{"formula": "gaseous GaHF", "case": "name: fluorohydridogallium", "xc": "r2SCAN-D4//ωB97X-D3(BJ)", "remark": "not checked against measurements", "vertical ionization energy [eV]": 9.19, "adiabatic ionization energy [eV]": 8.08, "vertical electron affinity EA_v [eV]": 1.23, "adiabatic electron affinity (EA_a) [eV]": 1.60, "VDE of the anion [eV]": 1.85}
{"formula": "gaseous TaCl2(NH2)", "case": "name: amidodichlorotantalum", "xc": "ωB97M-V//ωB97X-D3(BJ)", "remark": "not checked against measurements; a ground state's spin is unsure; spin-contaminated", "vertical ionization energy [eV]": 7.53, "adiabatic ionization energy [eV]": 7.01, "vertical electron affinity EA_v [eV]": 0.72, "adiabatic electron affinity (EA_a) [eV]": 0.83}